{"formula": "ScZr3C4 (001)", "sg": "I4/mmm, No. 139", "xc": "DFT-r2SCAN", "remark": "on the ScZrC2 side of (001)", "barrier to splitting gaseous NH3 in r2SCAN [eV]": 0.00}